DFT results

## monoclinic O2Zr, native zirconium interstitial, net spin 0 μB at charge +4 and 1 μB at charge +3
HISS results
remark: an unsure charge correction; such barriers missed their lab check, and real ones can be far lower
non-radiative electron-capture barrier by Marcus theory, starting from charge state +4: 0.81 eV